## NaBaIrH6 (F-43m)
r2SCAN results
average frequency weighted by the Na partial VDOS: 112 cm^-1
average frequency weighted by the Ba partial VDOS: 100 cm^-1
average frequency weighted by the Ir partial VDOS: 109 cm^-1
average frequency weighted by the H partial VDOS: 1108 cm^-1

## MgMn(CO3)2 (R-3)
r2SCAN+U results
shortest C–O distance: 1.29 Å
shortest Mg–O distance: 2.09 Å
shortest Mn–O distance: 2.21 Å

## LiSr3TaO6 (R-3c)
r2SCAN results
mean on-site interatomic force constant (IFC) for Li: 33 N/m
mean on-site interatomic force constant (IFC) for Sr: 130 N/m
mean on-site interatomic force constant (IFC) for Ta: 507 N/m
mean on-site interatomic force constant (IFC) for O: 164 N/m

## MgZnSnF6 (P312)
r2SCAN results
second-order elastic constant C11: 123 GPa
second-order elastic constant C12: 69.6 GPa
second-order elastic constant C13: 60.7 GPa
second-order elastic constant C33: 81.5 GPa
second-order elastic constant C44: 32.6 GPa
second-order elastic constant C15: -11.9 GPa